According to DFT-r2SCAN, ZnSnBiSb (Cc, no. 9) has a cell volume per atom of 33 Å³ per atom.
At the PET-MAD-S 1.6 (machine-learned potential) level, CaScAuTe₃ (P2₁/m, no. 11) shows a cell volume per atom of 28 Å³ per atom.